* AgMg2NpO6 (R3): r²SCAN DOS effective mass m<sub>d</sub>* of the conduction band 27 mₑ, effective density of states in the conduction band at 300 K 3.5e+21 cm⁻³, ΔE to next CB 0.68 eV, effective mass of a hole (m*<sub>h</sub>) 9.4 mₑ, valence-band density-of-states effective mass 22 mₑ, VB effective density of states at 300 K 2.5e+21 cm⁻³